TbTe(100)/MnTe(11-20) interface / r2SCAN+rVV10 with HSE06 band edges (remark: this method failed a lab check: a barrier's change between two metals on one substrate; 4f levels left out) / n-type barrier height: 0.20 eV / p-type barrier height: 0.86 eV
Ir on a 4H-SiC(000-1) substrate / r2SCAN / interface energy E_int: 0.20 J/m²
crystalline Mo3Cd on a ZrO2 substrate, with 4.5 interfacial O atoms per nm² / r2SCAN (remark: a learned potential made the glass; this method failed its lab check) / effective work function of the metal on the dielectric: 4.176 eV
film of BaMg2Sb2(0001) on In4Sn3O12(001) / r2SCAN+rVV10 with HSE06 band edges / valence band lineup (BaMg2Sb2 measured from In4Sn3O12): 2.58 eV / conduction band lineup (BaMg2Sb2 measured from In4Sn3O12): 0.97 eV
film of Si(110) on AgAlS2(110) / r2SCAN+rVV10 with dielectric-dependent hybrid r2SCAN band edges (remark: this method missed its lab check) / valence band lineup (Si measured from AgAlS2): 2.05 eV / conduction band lineup (Si measured from AgAlS2): -0.64 eV
Mg4Nb2O9(0001)/Cs2S(001) interface / r2SCAN+rVV10 / separation work: 1.23 J/m² / closest atomic contact across the interface: 2.34 Å / interface dipole barrier: 0.70 eV
Cmc21 Zn2PN3(100) on R3m MoS2(0001) / r2SCAN+rVV10 / separation work: 0.44 J/m² / closest atomic contact across the interface: 2.74 Å / interface dipole barrier: 0.23 eV
film of SrN2O6(111) on Li2Se(111) / r2SCAN+rVV10 with HSE06 band edges / valence band lineup (SrN2O6 measured from Li2Se): -4.68 eV / conduction band lineup (SrN2O6 measured from Li2Se): -2.58 eV
film of MgSc2S4(110) on Ta3N5(001) / r2SCAN+rVV10 with HSE06 band edges / valence band lineup (MgSc2S4 measured from Ta3N5): -0.58 eV / conduction band lineup (MgSc2S4 measured from Ta3N5): -0.21 eV
Ru on a BeTe(001) substrate / r2SCAN with HSE06 band edges (remark: this method failed a lab check: a barrier's change between two contacts on one III–V crystal; this method failed a lab check: a barrier's change between two nitrides or other such compounds on Si or Ge) / n-type barrier height: 2.04 eV / p-type barrier height: 0.37 eV
tetragonal ZrO2(001)/HfO2(010) [Pbca] interface / r2SCAN+rVV10 / separation work: 3.76 J/m² / closest atomic contact across the interface: 2.00 Å / interface dipole barrier: 0.00 eV
P4/mmm MnIr(110) on Fm-3m Co2MnSi(110) / r2SCAN+rVV10 / separation work: 4.60 J/m² / closest atomic contact across the interface: 2.38 Å / work function difference (MnIr minus Co2MnSi): 0.05 eV
film of TiO2(112) [I41/amd] on SrTiO3(100) / r2SCAN+rVV10 (remark: this method missed its lab check) / valence band lineup (TiO2 measured from SrTiO3): -0.37 eV / conduction band lineup (TiO2 measured from SrTiO3): -0.13 eV; vs experiment: the interface of SrTiO3 with TiO2 (anatase): valence band offset = 0.2 eV (TiO2's edge is the higher)
film of ZnSnAs2(110) on AlInAs2(100) [zincblende (110)] / r2SCAN+rVV10 (remark: not checked against measurements) / valence band lineup (ZnSnAs2 measured from AlInAs2): 0.31 eV / conduction band lineup (ZnSnAs2 measured from AlInAs2): -0.54 eV
MoSi2 on a ZnO(0001) substrate / r2SCAN with HSE06 band edges (remark: this method failed its lab check) / n-type barrier height: -0.99 eV / p-type barrier height: 3.49 eV
K(110)/IrGe(011) interface / r2SCAN+rVV10 / separation work: 1.27 J/m² / closest atomic contact across the interface: 3.18 Å / work function difference (K minus IrGe): -2.39 eV
film of ZnSnP2(100) on InP(100), lattice match 2 / r2SCAN+rVV10 (remark: not checked against measurements) / valence band lineup (ZnSnP2 measured from InP): 0.22 eV / conduction band lineup (ZnSnP2 measured from InP): 0.46 eV
ZnO(10-10)/HfO2(001) [Pbca] interface / r2SCAN+rVV10 / separation work: 1.57 J/m² / closest atomic contact across the interface: 1.94 Å / interface dipole barrier: -0.52 eV
LaBi(100)/CaAg(010) interface / r2SCAN+rVV10 / separation work: 0.92 J/m² / closest atomic contact across the interface: 3.07 Å / work function difference (LaBi minus CaAg): 1.00 eV
interface between Ti0.7Sc0.3O1.59N0.18 and MoS2 monolayer / r2SCAN with hybrid band edges (remark: a learned potential made the glass; this method failed its lab check) / conduction band lineup (Ti0.7Sc0.3O1.59N0.18 measured from MoS2): 0.881 eV / valence band lineup (MoS2 measured from Ti0.7Sc0.3O1.59N0.18): 1.134 eV
Fm-3m Ir2P(110) on Fm-3m Co2FeAl(110) / r2SCAN+rVV10 / separation work: 4.93 J/m² / closest atomic contact across the interface: 2.36 Å / work function difference (Ir2P minus Co2FeAl): 0.30 eV
interface of AlGaN (Al content 43.75%) with AlGaN (Al content 18.75%), strained to GaN (0001) / HSE06 + SOC / conduction band lineup (Al0.1875Ga0.8125N measured from Al0.4375Ga0.5625N): -0.289 eV / calculated band gap of Al0.4375Ga0.5625N: 4.003 eV / calculated band gap of Al0.1875Ga0.8125N: 3.572 eV
film of Ba2PbO4(001) on Ag3PS4(100) / r2SCAN+rVV10 with HSE06 band edges / valence band lineup (Ba2PbO4 measured from Ag3PS4): -0.41 eV / conduction band lineup (Ba2PbO4 measured from Ag3PS4): -0.29 eV
crystalline Ti3NbC4 on amorphous HfO2 with 2 O/nm² between them / r2SCAN (remark: a learned potential made the glass) / Φm,vac (separated metal slab): 4.718 eV / work of separation W_sep without relaxation: 3.304 J/m²